Q: What does PET-OMAD-S (machine-learned potential) give for tetragonal TiPt6Pd in P4/mmm (at 10 GPa)?
A: The mean atomic volume is 14.2 A^3/atom.

Q: What does HSE06+BSE give for cubic BeZn3Se4 in P-43m?
A: The refractive index n at 589 nm with electron-hole interaction is 2.779.

Q: What does DFT-HSE06 give for trigonal CdBe5S5Se in P3m1?
A: The calculated E_g^dir is 2.864 eV and the directionally averaged hole effective mass (harmonic mean) is 0.652 m0.

Task: estimate the SCAN+rVV10 result for tetragonal Hf2TiAl in P4/mmm.
Answer: enthalpy of formation -0.26 eV per atom

Q: What does PBEsol+U give for tetragonal LaEuPo2 in P4/mmm?
A: The magnetization M is 1.76 μB per atom.

Q: What does DFT-HSE06 give for monoclinic Cs2RbTlPd2S4 in Cm?
A: The calculated density is 5.210 g/cc, the average nearest-neighbour interatomic distance is 2.758 angstrom, the lattice parameter along the a axis is 10.74 angstrom, the unit-cell edge length b is 7.725 angstrom, the cell length c is 7.338 angstrom and the interaxial angle β in the conventional cell is 110.1 deg.

Task: estimate the PET-MAD-S 1.6 (machine-learned potential) result for MgCuTeF in P4/nmm.
Answer: C44 5.05 GPa, Poisson's ratio (Hill) 0.404, longitudinal wave velocity of the polycrystalline aggregate 3.949 km/s, polycrystalline shear wave velocity 1.588 km/s and θ_D^el 209.1 K

Task: estimate the DFT-PBEsol result for tetragonal ordered KCaSb0.5As0.5 in P4mm (remark: without LO-TO splitting).
Answer: highest optical phonon frequency at Γ 214 cm-1